Computed values

Compound  System  Theory  Remark  Shortest bond length W-W [Å]  Longest bond length W-W [Å]  Bond length W-Cl (to the adsorbate) [Å]
adsorbate-free W (110) facet  surface W atom (bonded to 10 W, and to Cl of the adsorbate; level with the adsorbate-free surface's top heavy atom; one of 9 alike) beside reacted WOCl4 (split into ClOW (on W) and 3 × Cl (on W)), coverage 0.88 per nm²  r²SCAN+rVV10  other products may be lower  2.65  3.17  2.59